Cd substituting for Al (Cd_Al) (site 3 of 4) in kyanite (Al2SiO5) (P-1) (substitution level 1/8) was studied in HSEsol, where its calculated widest DOS gap near the Fermi level E_F equals 5.500 eV, its calculated HOMO-LUMO gap equals 0.631 eV, its cell spin magnetic moment equals 1 μ_B and its maximum local spin moment equals 0.287 μ_B. Experimentally, undoped Al2SiO5 (kyanite, P-1) has a band gap of 9.4 eV (300 K, normal-incidence specular reflectance).